| formula | system | functional | remark | migration energy of the Cl–vacancy pair on Mo sites along [1-12] [eV] |
|---|---|---|---|---|
| Cl diffusion along the coincidence interface of Mo(110) with Si-terminated 3C-SiC(111) | matched at 6:5 surface cells, rotated by 19.5°, SiC strained by 2.3% and 0.2% | RPBE | the same calculation in r2SCAN missed its lab check; an idealized interface; may depend on the cell's width | 2.97 |